SiO₂ (amorphous, densified), one CO molecule, at one cell's bottleneck, in a ring of 9 Si and 9 O atoms, centred 2.03 Å from the nearest atom of the undisturbed glass, closest contact C to O 2.32 Å / r2SCAN+rVV10 (remark: the glass is a bond-switching model) / distance covered in the barrier-crossing hop 4.1 Å / maximum net displacement of a glass atom in the jump over the barrier 0.5 Å / hopping barrier for that one jump from its shallower minimum, using coarser settings 0.11 eV / diffusion barrier of that individual hop from its more stable site, with coarser settings 1.47 eV